Simulation summary

rhombohedral InTaF6 (R-3m, No. 166) by HSE06 → theoretical minimum direct band gap 4.919 eV
tetragonal ordered Mg0.5Zn0.5Te (P-4m2, No. 115), +1.2% uniaxial strain along [001] by PBEsol+D3(BJ) → elastic strain energy 0.426 meV atom⁻¹, axial stress under uniaxial loading (tensile positive) 0.398 GPa